Cu2MnSiS4 (Pmn21)
functional: r²SCAN
ρ_calc: 3.82 g cm⁻³
ΔE vs. competing phases: -9 meV/atom
atomization energy per atom: 4.15 eV/atom
experimental value: density = 3.8 g/cm³ (orthorhombic)

LuIr2B (P6222)
functional: PBE
ρ_calc: 15.29 g cm⁻³
atomization energy per atom: 6.94 eV/atom
electronic density of states at the Fermi level N(EF): 0.61 per eV per atom

MnVF4 (Cmmm)
functional: r²SCAN+U
ρ_calc: 3.91 g cm⁻³

LaZrSe₂ (R3̄m, rhombohedral)
functional: r²SCAN
ρ_calc: 6.70 g cm⁻³
ΔE vs. competing phases: 190 meV/atom
atomization energy per atom: 5.38 eV/atom
electronic density of states at the Fermi level N(EF): 0.52 per eV per atom

Ba₃CdAl₂Si₃ (P6̄2m, hexagonal)
functional: r²SCAN
ρ_calc: 4.27 g cm⁻³
ΔE vs. competing phases: -5 meV/atom
atomization energy per atom: 3.62 eV/atom
electronic density of states at the Fermi level N(EF): 0.37 per eV per atom

Ti₃Ir (Cccm, orthorhombic), without spin polarization
functional: PBE
ρ_calc: 8.83 g cm⁻³
atomization energy per atom: 6.37 eV/atom
electronic density of states at the Fermi level N(EF): 1.37 per eV per atom

MnOCl (Pmmn)
functional: PBE
ρ_calc: 3.17 g cm⁻³
ΔE vs. competing phases: 49 meV/atom
atomization energy per atom: 4.17 eV/atom
electronic density of states at the Fermi level N(EF): 0.36 per eV per atom

Ag₂HgI₄ (silver mercuric iodide) (P4̄2m, tetragonal)
functional: r²SCAN+rVV10
ρ_calc: 5.98 g cm⁻³
ΔE vs. competing phases: 9 meV/atom
atomization energy per atom: 2.13 eV/atom
experimental value: Ag2HgI4 (I-4): density = 5.93 g/cm³

TlRuO₄ (C2/c, monoclinic)
functional: r²SCAN
ρ_calc: 8.18 g cm⁻³
ΔE vs. competing phases: 126 meV/atom
atomization energy per atom: 4.12 eV/atom
electronic density of states at the Fermi level N(EF): 0.43 per eV per atom

Lu2MoO6 (I41/acd)
functional: r²SCAN
ρ_calc: 8.16 g cm⁻³
atomization energy per atom: 6.62 eV/atom

NaMn₂F₆ (P3̄1c, trigonal)
functional: PBE
ρ_calc: 3.58 g cm⁻³
ΔE vs. competing phases: 29 meV/atom
atomization energy per atom: 4.25 eV/atom
electronic density of states at the Fermi level N(EF): 0.21 per eV per atom

YCu₄Mn₃O₁₂ (Im3̄, cubic)
functional: r²SCAN
ρ_calc: 5.99 g cm⁻³
ΔE vs. competing phases: 174 meV/atom
atomization energy per atom: 4.72 eV/atom

Ti₃FeCo₂ (P4/mmm, tetragonal)
functional: r²SCAN
ρ_calc: 6.60 g cm⁻³
ΔE vs. competing phases: 2 meV/atom
atomization energy per atom: 5.05 eV/atom
electronic density of states at the Fermi level N(EF): 0.48 per eV per atom

K₂EuSnI₆ (C2, monoclinic)
functional: r²SCAN
ρ_calc: 3.87 g cm⁻³
ΔE vs. competing phases: 21 meV/atom
atomization energy per atom: 2.86 eV/atom

LuHfAs2 (P-4m2)
functional: r²SCAN
ρ_calc: 7.27 g cm⁻³
ΔE vs. competing phases: 621 meV/atom
atomization energy per atom: 4.91 eV/atom
electronic density of states at the Fermi level N(EF): 0.58 per eV per atom

BiAuI₄ (P2/m, monoclinic)
functional: PBE
ρ_calc: 5.73 g cm⁻³
ΔE vs. competing phases: 127 meV/atom
atomization energy per atom: 2.02 eV/atom

Li₂PtSi (F4̄3m, cubic)
functional: r²SCAN
ρ_calc: 7.78 g cm⁻³
atomization energy per atom: 4.08 eV/atom
electronic density of states at the Fermi level N(EF): 0.32 per eV per atom

RbCrCl3 (C2/c)
functional: r²SCAN+U+rVV10
ρ_calc: 3.12 g cm⁻³
ΔE vs. competing phases: -10 meV/atom

CuAs2O4 (P42/mbc)
functional: r²SCAN
ρ_calc: 4.41 g cm⁻³
ΔE vs. competing phases: -7 meV/atom
atomization energy per atom: 4.13 eV/atom
experimental value: density = 4.49 g/cm³ (trippkeite, single crystal)

Li₂Eu₂Te₃ (R3̄m, rhombohedral)
functional: PBE
ρ_calc: 5.53 g cm⁻³
ΔE vs. competing phases: 6 meV/atom
atomization energy per atom: 3.46 eV/atom
electronic density of states at the Fermi level N(EF): 0.16 per eV per atom

CeB₃CN₃ (P6̄2c, hexagonal)
functional: PBE
ρ_calc: 5.11 g cm⁻³
ΔE vs. competing phases: 231 meV/atom
atomization energy per atom: 6.70 eV/atom

ThTi2N4 (I-42d)
functional: r²SCAN
ρ_calc: 7.08 g cm⁻³
ΔE vs. competing phases: 115 meV/atom
atomization energy per atom: 6.56 eV/atom

LaH(CN₂) (P2₁/m, monoclinic)
functional: r²SCAN
ρ_calc: 4.55 g cm⁻³
ΔE vs. competing phases: -9 meV/atom
atomization energy per atom: 5.58 eV/atom

TlOs(SO₄)₂ (C2/m, monoclinic)
functional: r²SCAN
ρ_calc: 5.61 g cm⁻³
ΔE vs. competing phases: 39 meV/atom
atomization energy per atom: 4.42 eV/atom

HfCuAl (Imma, orthorhombic)
functional: r²SCAN
ρ_calc: 9.43 g cm⁻³
atomization energy per atom: 5.02 eV/atom
electronic density of states at the Fermi level N(EF): 0.55 per eV per atom

TaRh2B2 (P31), no spin
functional: PBE
ρ_calc: 10.92 g cm⁻³
atomization energy per atom: 6.68 eV/atom
electronic density of states at the Fermi level N(EF): 0.51 per eV per atom

LiBC₃ (Pmma, orthorhombic)
functional: r²SCAN
ρ_calc: 2.07 g cm⁻³
ΔE vs. competing phases: 44 meV/atom
atomization energy per atom: 6.35 eV/atom
electronic density of states at the Fermi level N(EF): 0.031 per eV per atom

Cu₃Ti₂F₁₄ (P1̄, triclinic)
functional: r²SCAN+U
ρ_calc: 2.98 g cm⁻³
ΔE vs. competing phases: 65 meV/atom

EuB₂O₃F₂ (Pnc2, orthorhombic)
functional: r²SCAN+rVV10
ρ_calc: 5.64 g cm⁻³
ΔE vs. competing phases: 48 meV/atom
atomization energy per atom: 6.33 eV/atom

CsRb₄AuSn₄ (I4̄, tetragonal)
functional: r²SCAN
ρ_calc: 4.23 g cm⁻³
ΔE vs. competing phases: 28 meV/atom
atomization energy per atom: 2.34 eV/atom

Mn₂(BF₄)F₃ (C2, monoclinic)
functional: r²SCAN+U
ρ_calc: 3.29 g cm⁻³

Cs3(NO2)2(N3) (Imm2)
functional: HSE06
ρ_calc: 2.80 g cm⁻³